First-principles data

A surface Ti atom (bonded to 8 Si, and to F of the adsorbate; 0.2 Å above the adsorbate-free surface's top heavy atom) beside reacted octafluorocyclobutane (split into F (on Ti), C4F5 (on Ti) and 2 × F (on Si and Ti)) on bare C54-TiSi2(001) (coverage 0.64 per nm²) was studied in RPBE ΔSCF on r2SCAN+rVV10 geometries (remark: its lab check passed, but had no case like this; the thin slab distorts; the surface is metastable, as it has a lower form; its calibration, in a metal, may not carry over; other products may be lower), where its Ti 2p3/2 BE (vs. EF, one-point calibration to experiment) equals 454.41 eV.